Calculated properties

Task: estimate the r2SCAN+rVV10//rev-vdW-DF2 result for HI* → H* + I* on CO-precovered Rh(111) (9.9 CO/nm²) (surface cell area 1.01 nm²) (remark: not checked against measurements; the layer rearranges into a higher form than its reference, and a lower one may exist; the slab's lower magnetic state isn't used).
Answer: reaction energy for separately adsorbed reactants and products -1.25 eV